{"formula": "ZrRuRhAl", "sg": "F4̄3m", "xc": "HSE06", "computed band gap Eg [eV]": 0.23}
{"formula": "Cs3Sr2I2Cl5", "sg": "I4/mmm", "xc": "r²SCAN+rVV10", "computed band gap Eg [eV]": 4.78}
{"formula": "K2AgAuF6", "sg": "I4/mmm", "xc": "HSE06", "computed band gap Eg [eV]": 0.96}
{"formula": "BiPd₂F₁₁", "sg": "I4/mcm", "xc": "HSE06", "computed band gap Eg [eV]": 2.78}